First-principles data

| Crystal | Symmetry | Case | Functional | Remark | Result |
|---|---|---|---|---|---|
| CaRu2Ge2 | I4/mmm | - | r²SCAN | - | formation energy from the elements -0.56 eV/atom |
| NbPt2 | Immm, No. 71 | -0.8% biaxial strain parallel to (001) | PBEsol+DMFT | - | largest local d moment surviving at long times in the paramagnet 0.049 μ_B; max. d-shell μ_inst 1.712 μ_B; quasiparticle mass renormalization 1.057 |
| Ag2HfSeTe2 | Cmc21 | - | r²SCAN | doubtful | directionally averaged hole effective mass (harmonic mean) 0.622 mₑ |
| Ga3P2Sb | P3m1, No. 156 | - | PBEsol+D3(BJ) | - | volume per atom 22.1 Å^3/atom |
| CrFeB8 | P2/m, No. 10 | - | r²SCAN | - | DOS near E_F (about ±0.4 eV) 0.178 states/eV per atom; mixing enthalpy with respect to Pnnm FeB4 and Pnnm CrB4 -7.010 meV/atom |
| SrAg2Ga | R-3m, No. 166 | uniaxially strained by +1.6% along [1-100], zero transverse strain | r2SCAN+D3(BJ)-ATM | doubtful | strain energy 1.854 meV/atom |
| Be2Hg2STe3 | Pmm2, No. 25 | - | vdW-DF2 | without LO-TO splitting | highest Γ-point phonon frequency 441 1/cm |
| BaFe2Si2N | I4/mmm, No. 139 | - | MACE-MPA-0 (machine-learned potential) | without LO-TO splitting | highest Γ-point phonon frequency 691 1/cm |